α-Al2O3 (space group R-3c, No. 167), vacancy–C defect pair (Vac_{Al}–C_{Al}), charge +1, spin 3/2, about C1 symmetry, nucleus: O with 4 Al at 1.87 to 2.01 Å, 10.32 Å from the atom with the most spin by PBEsol on HSE06 geometries (remark: a state with opposed spins is lower; the ground state is unsure) => ¹⁷O hyperfine coupling (A_xx + A_yy + A_zz)/3 -5.92 MHz, axial component of the ¹⁷O hyperfine tensor, (A∥ − A_iso)/2 -7.83 MHz, e²qQ/h for ¹⁷O 2.97 MHz, site spin magnetisation (Voronoi-cell integration) 0.144 electrons